Simulation summary

monoclinic Lu2ZnPtO6 (#12)
functional: GGA-PBEsol
atomic volume: 11.6 Å³/atom

rhombohedral Ga4B3N7 (#160)
functional: HSE06
atomic volume: 9.0 Å³/atom